| formula | space group | method | remark | result |
|---|---|---|---|---|
| Pr<sub>2</sub>Ni<sub>2</sub>ON<sub>3</sub> | Fmmm | SevenNet-l3i5 (machine-learned potential) | doubtful: it relaxed to a cell whose proportions differ from the given one's by over 8% | shear modulus (Hill average) 66.04 GPa; Young's modulus (Hill average) 168.3 GPa; highest zone-centre vibration of the computed cell 577.9 cm⁻¹; Poisson's ratio (Hill average) 0.274; longitudinal speed of sound in a polycrystal 5.444 km/s; transverse speed of sound in a polycrystal 3.036 km/s |
| Al<sub>4</sub>Se<sub>3</sub>S<sub>3</sub> | Cm | rVV10 | - | shear modulus (Hill average) 19.79 GPa; Young's modulus (Hill average) 51.01 GPa; highest zone-centre vibration of the computed cell 460.4 cm⁻¹; energy of mixing from Al2S3 and Al2Se3 in the Cmc21 structure 15.05 meV/atom; Poisson's ratio (Hill average) 0.288 |
| HfNi<sub>2</sub>Ru<sub>4</sub>Zn | Amm2 | MACE-MPA-0 (machine-learned potential) | - | shear modulus (Hill average) 55.16 GPa; Young's modulus (Hill average) 149.2 GPa; highest zone-centre vibration of the computed cell 201.9 cm⁻¹; energy of mixing from HfNi6Zn and HfRu6Zn in the P-6m2 structure 26.86 meV/atom; Poisson's ratio (Hill average) 0.353; longitudinal speed of sound in a polycrystal 4.634 km/s |
| CdHg<sub>3</sub>Se<sub>2</sub>S<sub>2</sub> | Cmm2 | Stillinger-Weber (force field) | - | shear modulus (Hill average) 24.56 GPa; Young's modulus (Hill average) 64.68 GPa; highest zone-centre vibration of the computed cell 346.5 cm⁻¹; energy of mixing from CdHg3Se4 and CdHg3S4 in the P-43m structure 3.939 meV/atom; Poisson's ratio (Hill average) 0.317; longitudinal speed of sound in a polycrystal 3.532 km/s |
| Sr<sub>4</sub>Zn<sub>3</sub>HgO<sub>8</sub> | R-3m | MACE-MPA-0+D3(BJ) (machine-learned potential) | - | shear modulus (Hill average) 12.74 GPa; Young's modulus (Hill average) 35.80 GPa; elastic constant C11 81.60 GPa; elastic constant C12 37.04 GPa; elastic constant C13 45.56 GPa; elastic constant C33 184.7 GPa |
| La<sub>3</sub>Bi<sub>2</sub>Te | P-3m1 | MACE-MPA-0 (machine-learned potential) | - | shear modulus (Hill average) 25.94 GPa; Young's modulus (Hill average) 65.90 GPa; elastic constant C11 82.85 GPa; elastic constant C12 26.90 GPa; elastic constant C13 37.01 GPa; elastic constant C33 63.75 GPa |
| MoW2Pt6Cu3 | Cmmm | PET-OMat-S (machine-learned potential) | - | shear modulus (Hill average) 91.62 GPa; Young's modulus (Hill average) 240.0 GPa; highest zone-centre vibration of the computed cell 210.8 cm⁻¹; energy of mixing from WPt2Cu and MoPt2Cu in the P4/mmm structure -2.058 meV/atom; Poisson's ratio (Hill average) 0.310; longitudinal speed of sound in a polycrystal 4.396 km/s |
| Hf<sub>4</sub>InGaC<sub>2</sub> | C2/m | PET-OMat-S (machine-learned potential) | - | shear modulus (Hill average) 90.45 GPa; Young's modulus (Hill average) 221.4 GPa; highest zone-centre vibration of the computed cell 618.1 cm⁻¹; energy of mixing from Hf2GaC and Hf2InC in the P63/mmc structure 11.60 meV/atom; Poisson's ratio (Hill average) 0.224; longitudinal speed of sound in a polycrystal 4.773 km/s |
| Ti<sub>5</sub>TaRu<sub>6</sub> | Immm | PET-OMat-S (machine-learned potential) | - | shear modulus (Hill average) 107.1 GPa; Young's modulus (Hill average) 274.9 GPa; Poisson's ratio (Hill average) 0.283; longitudinal speed of sound in a polycrystal 6.089 km/s; transverse speed of sound in a polycrystal 3.347 km/s; elastic Debye temperature 451.8 K |
| CdGa<sub>4</sub>O<sub>7</sub> | C2/c | GFN1-xTB (tight binding) | - | shear modulus (Hill average) 24.95 GPa; Young's modulus (Hill average) 63.69 GPa; Poisson's ratio (Hill average) 0.276 |
| HgZnCd2S4 | Amm2 | Stillinger-Weber (force field) | - | shear modulus (Hill average) 32.84 GPa; Young's modulus (Hill average) 84.50 GPa; highest zone-centre vibration of the computed cell 422.4 cm⁻¹; energy of mixing from HgZn3S4 and HgCd3S4 in the Amm2 structure 15.00 meV/atom; Poisson's ratio (Hill average) 0.286; longitudinal speed of sound in a polycrystal 4.490 km/s |
| Co<sub>3</sub>Ni<sub>2</sub>Ag<sub>3</sub> | Cmmm | PET-OMat-S (machine-learned potential) | - | shear modulus (Hill average) 50.38 GPa; Young's modulus (Hill average) 135.0 GPa; highest zone-centre vibration of the computed cell 242.0 cm⁻¹; Poisson's ratio (Hill average) 0.339; longitudinal speed of sound in a polycrystal 4.661 km/s; transverse speed of sound in a polycrystal 2.299 km/s |
| InAl2P2Sb | I-4m2 | PET-OMAD-S (machine-learned potential) | - | shear modulus (Hill average) 31.45 GPa; Young's modulus (Hill average) 81.24 GPa; elastic constant C11 113.6 GPa; elastic constant C12 30.16 GPa; elastic constant C13 51.23 GPa; elastic constant C33 92.48 GPa |
| Co<sub>2</sub>PtPd | P4/mmm | SevenNet-l3i5 (machine-learned potential) | - | shear modulus (Hill average) 78.93 GPa; Young's modulus (Hill average) 207.8 GPa; elastic constant C11 331.7 GPa; elastic constant C12 77.49 GPa; elastic constant C13 149.0 GPa; elastic constant C33 285.5 GPa |
| Na5AsO4Te | P4/nmm | PBEsol | - | shear modulus (Hill average) 14.65 GPa; Young's modulus (Hill average) 38.05 GPa; elastic constant C11 50.38 GPa; elastic constant C12 26.80 GPa; elastic constant C13 23.80 GPa; elastic constant C33 37.98 GPa |
| In4Bi2SeS7 | Cm | SevenNet-0 (machine-learned potential) | - | shear modulus (Hill average) 8.97 GPa; Young's modulus (Hill average) 25.36 GPa; highest zone-centre vibration of the computed cell 242.1 cm⁻¹; Poisson's ratio (Hill average) 0.414; longitudinal speed of sound in a polycrystal 3.442 km/s; transverse speed of sound in a polycrystal 1.320 km/s |
| Hg<sub>2</sub>Ge<sub>2</sub>P<sub>3</sub>As | C2 | PBEsol | - | shear modulus (Hill average) 34.70 GPa; Young's modulus (Hill average) 89.58 GPa; Poisson's ratio (Hill average) 0.291; longitudinal speed of sound in a polycrystal 4.273 km/s; transverse speed of sound in a polycrystal 2.320 km/s; elastic Debye temperature 271.0 K |
| Mg<sub>2</sub>Hg<sub>4</sub>S<sub>2</sub>TeSe<sub>3</sub> | P1 | HSE06 | - | shear modulus (Hill average) 16.78 GPa; Young's modulus (Hill average) 45.27 GPa; energy of mixing from MgHg2STe2 and MgHg2SSe2 in the Cm structure -1.533 meV/atom; Poisson's ratio (Hill average) 0.348; longitudinal speed of sound in a polycrystal 3.384 km/s; transverse speed of sound in a polycrystal 1.632 km/s |
| AlGaS2Se | Cc | r2SCAN | - | shear modulus (Hill average) 22.54 GPa; Young's modulus (Hill average) 54.94 GPa; energy of mixing from Ga2S2Se and Al2S2Se in the I41md structure 2.140 meV/atom; Poisson's ratio (Hill average) 0.219; longitudinal speed of sound in a polycrystal 4.405 km/s; transverse speed of sound in a polycrystal 2.643 km/s |
| TiIrCo<sub>4</sub> | F-43m | MACE-MPA-0 (machine-learned potential) | - | shear modulus (Hill average) 89.97 GPa; Young's modulus (Hill average) 236.0 GPa; elastic constant C11 325.7 GPa; elastic constant C12 150.5 GPa; elastic constant C44 91.58 GPa; Poisson's ratio (Hill average) 0.312 |
| KNaMg2Bi2 | P4mm | PET-MAD-S 1.6+D3(BJ) (machine-learned potential) | - | shear modulus (Hill average) 14.33 GPa; Young's modulus (Hill average) 36.14 GPa; elastic constant C11 58.58 GPa; elastic constant C12 5.09 GPa; elastic constant C13 15.28 GPa; elastic constant C33 39.16 GPa |
| LaY<sub>2</sub>In<sub>6</sub> | P6/mmm | PET-OMAD-S (machine-learned potential) | - | shear modulus (Hill average) 25.07 GPa; Young's modulus (Hill average) 65.51 GPa; elastic constant C11 90.27 GPa; elastic constant C12 51.15 GPa; elastic constant C13 44.72 GPa; elastic constant C33 60.97 GPa |
| dizirconium carbide | P-3m1 | MACE-MPA-0 (machine-learned potential) | - | shear modulus (Hill average) 58.88 GPa; Young's modulus (Hill average) 150.5 GPa; elastic constant C11 248.5 GPa; elastic constant C12 62.07 GPa; elastic constant C13 59.64 GPa; elastic constant C33 173.4 GPa |
| Hg<sub>8</sub>Se<sub>3</sub>STe<sub>4</sub> | C2 | MACE-MPA-0 (machine-learned potential) | - | shear modulus (Hill average) 13.61 GPa; Young's modulus (Hill average) 36.41 GPa; highest zone-centre vibration of the computed cell 205.7 cm⁻¹; energy of mixing from Hg2SeTe and Hg2STe in the I-42d structure -0.221 meV/atom; Poisson's ratio (Hill average) 0.338; longitudinal speed of sound in a polycrystal 2.743 km/s |